Compound & Case & Theory & Remark & Result \\
\hline
transition state for the gas-phase abstraction reaction RhCl3 + CH3 → RhCl2 + CH3Cl & doublet path, step 1 of 2 & ωB97X-D3(BJ) & - & Rh-Cl bond length (bond that breaks during the reaction) 2.24 Å; rhodium-chlorine bond order from Mayer analysis for the bond that the reaction breaks 0.82; distance between the C and Cl atoms that become bonded in the reaction 2.17 Å; bond order (Mayer) of the C–Cl bond formed on going from reactants to products 0.51 \\
the reactant complex of the gas-phase ligand exchange RhCl(CO)2 + Si2H6 → RhH(CO)2 + SiH3SiH2Cl & singlet & ωB97X-D3(BJ) & - & Rh-Cl bond length (bond that breaks during the reaction) 2.32 Å; rhodium-chlorine bond order from Mayer analysis for the bond that the reaction breaks 0.92; Si-H bond length (bond that breaks during the reaction) 1.91 Å; silicon-hydrogen bond order from Mayer analysis for the bond that the reaction breaks 0.28; distance between the Rh and H atoms that become bonded in the reaction 1.59 Å; bond order (Mayer) of the Rh–H bond formed on going from reactants to products 0.68 \\
an intermediate of the gas-phase silylation RhCl(PF3)2 + SiH2Cl2 → Rh(SiHCl2)(PF3)2 + HCl & singlet, whose only reacting bonds are the old Rh-Cl and the new Rh-Si & ωB97X-D3(BJ) & - & Rh-Cl bond length (bond that breaks during the reaction) 2.33 Å; rhodium-chlorine bond order from Mayer analysis for the bond that the reaction breaks 0.81; H-Si bond length (bond that breaks during the reaction) 2.06 Å; hydrogen-silicon bond order from Mayer analysis for the bond that the reaction breaks 0.21; distance between the Rh and Si atoms that become bonded in the reaction 2.25 Å; bond order (Mayer) of the Rh–Si bond formed on going from reactants to products 1.00 \\
gaseous RhCl2(OH)⁺ & doublet, cation of: dichloro(hydroxo)rhodium & ωB97X-D3(BJ) & - & rhodium–chlorine distance (centre to ligand) 2.113 Å; r(Rh-O) 1.774 Å; Cl-Rh-Cl bond angle 102 deg; θ(Cl–Rh–O) 112 deg \\
gas-phase protolysis Rh(cod)Cp + HCl → Rh(cod)Cl + CpH & cod: 1,5-cyclooctadiene & ωB97X-D3(BJ) & - & Rh-Cl bond length in the first product (bond formed by the reaction) 2.27 Å; MBO(Rh–Cl) for the new bond in the first product 0.83; q$_{Hirshfeld}$(Rh) in product 1 0.36 e; H-C bond length in the second product (bond formed by the reaction) 1.11 Å; Mayer bond index for the H-C bond formed in the second product 0.92 \\
gaseous RhCl(PF3) & name: chloro(trifluorophosphine)rhodium & ωB97X-D3(BJ) & a ground state's spin is unsure & r(Rh-Cl) 2.282 Å; r(Rh-P) 2.204 Å; θ(Cl–Rh–P) 179 deg \\
gaseous RhCl(NH2)⁺ & triplet, cation of: amidochlororhodium & ωB97X-D3(BJ) & - & r(Rh-Cl) 2.158 Å; r(Rh-N) 1.826 Å; θ(Cl–Rh–N) 102 deg \\
gaseous RhCl2(OH) & name: dichloro(hydroxo)rhodium & ωB97X-D3(BJ) & a ground state's spin is unsure & rhodium–chlorine distance (centre to ligand) 2.171 Å; r(Rh-O) 1.809 Å; Cl-Rh-Cl bond angle 103 deg; smallest chlorine–rhodium–oxygen angle 115 deg; largest Cl–Rh–O bond angle 116 deg \\
gas-phase ligand-exchange reaction RhCl3 + AlI3 → RhCl2I + AlClI2 & - & ωB97X-D3(BJ) & a ground state's spin is unsure & R_Rh–Cl (reacting bond in reactant 1) 2.16 Å; BO_Mayer(Rh–Cl) of the reacting bond in reactant 1 1.09; Rh partial charge in the first reactant (Hirshfeld scheme) 0.47 e \\
the gas-phase abstraction RhCl3 + H → RhCl2 + HCl & - & ωB97X-D3(BJ) & a ground state's spin is unsure & R_Rh–Cl (reacting bond in reactant 1) 2.16 Å; BO_Mayer(Rh–Cl) of the reacting bond in reactant 1 1.09; Rh partial charge in the first reactant (Hirshfeld scheme) 0.47 e \\
gaseous RhCl2(NH2)⁻ & doublet, anion of: amidodichlororhodium & ωB97X-D3(BJ) & - & rhodium–chlorine distance (centre to ligand) 2.340 Å; r(Rh-N) 1.868 Å; Cl-Rh-Cl bond angle 170 deg; θ(Cl–Rh–N) 95 deg \\
gas-phase reaction between RhCl(CO)$_2$ and atomic H yielding Rh(CO)$_2$ and HCl by abstraction & - & ωB97X-D3(BJ) & - & R_Rh–Cl (reacting bond in reactant 1) 2.24 Å; BO_Mayer(Rh–Cl) of the reacting bond in reactant 1 0.84; Rh partial charge in the first reactant (Hirshfeld scheme) 0.27 e \\
gas-phase silylation reaction RhCl(PF3)2 + Si2H6 → Rh(SiH3)(PF3)2 + SiH3Cl & - & ωB97X-D3(BJ) & - & R_Rh–Cl (reacting bond in reactant 1) 2.26 Å; BO_Mayer(Rh–Cl) of the reacting bond in reactant 1 0.86; Rh partial charge in the first reactant (Hirshfeld scheme) 0.13 e; Si-Si bond length (reacting bond, second reactant) 2.33 Å; Mayer bond order for the Si-Si bond of the second reactant that undergoes reaction 0.95; second reactant's Hirshfeld charge on the reaction-site silicon atom 0.2 e \\
post-reaction complex of the ligand exchange RhCl(PF3)2 + AlH3 → RhH(PF3)2 + AlH2Cl in the gas phase & singlet state & ωB97X-D3(BJ) & - & Rh-Cl bond length (bond that breaks during the reaction) 3.93 Å; rhodium-chlorine bond order from Mayer analysis for the bond that the reaction breaks 0.02; Al-H bond length (bond that breaks during the reaction) 1.81 Å; aluminum-hydrogen bond order from Mayer analysis for the bond that the reaction breaks 0.43; distance between the Rh and H atoms that become bonded in the reaction 1.69 Å; bond order (Mayer) of the Rh–H bond formed on going from reactants to products 0.48 \\
reactant complex (RC) of the protolysis RhCl(CO)$_2$(g) + HI(g) → RhI(CO)$_2$(g) + HCl(g) & S = 0 & ωB97X-D3(BJ) & - & Rh-Cl bond length (bond that breaks during the reaction) 2.32 Å; rhodium-chlorine bond order from Mayer analysis for the bond that the reaction breaks 0.69; H-I bond length (bond that breaks during the reaction) 1.62 Å; hydrogen-iodine bond order from Mayer analysis for the bond that the reaction breaks 0.93; distance between the Rh and I atoms that become bonded in the reaction 2.65 Å; bond order (Mayer) of the Rh–I bond formed on going from reactants to products 0.50 \\
the gas-phase silylation RhCl(PF3)2 + SiH2Cl2 → Rh(SiHCl2)(PF3)2 + HCl & - & ωB97X-D3(BJ) & - & R_Rh–Cl (reacting bond in reactant 1) 2.26 Å; BO_Mayer(Rh–Cl) of the reacting bond in reactant 1 0.86; Rh partial charge in the first reactant (Hirshfeld scheme) 0.13 e; reacting H-Si bond distance in reactant 2 1.47 Å; second-reactant Mayer bond order for the H–Si bond that undergoes reaction 0.94 \\